[HSE06] Be2BO3H in R-3c, under biaxial strain of +1.5% in the (0001) plane: a-axis lattice constant = 4.502 Å, lattice parameter c = 23.20 Å, mass density = 1.905 g cm⁻³, average nearest-neighbor distance = 1.411 Å, shortest Be–neighbor distance in the first coordination shell = 1.457 Å, first-shell Be bond distance (max.) = 1.637 Å
[LDA] Ru-Fe-Al compound Ru2FeAl in Fm-3m (remark: not the ground state): formation enthalpy = -0.25 eV per atom
[HSE06] Sn2HfPbO6 in P4mm: computed minimum vertical band gap = 3.349 eV
[r²SCAN] ordered W0.5Mo0.5Pd2 in P4/mmm: a-axis lattice constant = 2.752 Å, lattice parameter c = 11.93 Å, mass density = 12.97 g cm⁻³, average nearest-neighbor distance = 2.745 Å, shortest Mo–neighbor distance in the first coordination shell = 2.744 Å, first-shell Mo bond distance (max.) = 2.752 Å